{"compound": "interstitial O at the Σ11 (113)[1-10] symmetric tilt grain boundary in L12 Al3Sc", "system": "solute coverage 0.9 atoms/nm²", "method": "r2SCAN", "remark": "not checked against measurements", "E_seg at the most stable site vs. the same site type in bulk Al3Sc (negative if bound) [eV]": -1.13}